{"formula": "Na2HgIn2Cl6", "sg": "C2/m", "xc": "r²SCAN+rVV10", "volume [Å³ per atom]": 29.1}